Q: What does GGA-PBE give for tetragonal CaIrO₃ [I4/mcm]?
A: The D(E) averaged from about 0.2 eV below to about 0.2 eV above E_F is 0.502 states/eV per atom.

Q: What does LAK give for orthorhombic Ga₄NSb₃ [Amm2]?
A: The D(E) averaged from about 0.2 eV below to about 0.2 eV above E_F is 0.235 states/eV per atom.

Q: What does LDA give for hexagonal AlNi [P6̄m2]?
A: The D(E) averaged from about 0.2 eV below to about 0.2 eV above E_F is 0.375 states/eV per atom and the average Fermi velocity is 6.346 10⁵ m/s.

Task: estimate the WC result for trigonal As₂AuCo [P3̄m1].
Answer: D(E) averaged from about 0.2 eV below to about 0.2 eV above E_F 0.670 states/eV per atom and average Fermi velocity 4.185 10⁵ m/s